r²SCAN+rVV10 with HSE06 band edges run on AgCuCdGeSe4 (space group I-4, #82), Va_{Ag} center, at the chemical potential limit most favorable to the defect finished: E_f(q = 0, EF = E_VBM) = 0.70 eV, E_f(q = -1, EF = E_VBM) = 0.75 eV
r²SCAN+rVV10 with HSE06 band edges run on K3AlAs2 (space group P-1), Tm on K's site, site 2i at 0.46 0.42 0.31, in the growth that favours it most (remark: further charges may be stable) finished: E_f(q = +2, EF = E_VBM) = 0.07 eV, E_f(q = +1, EF = E_VBM) = 0.71 eV, E_f(q = 0, EF = E_VBM) = 1.60 eV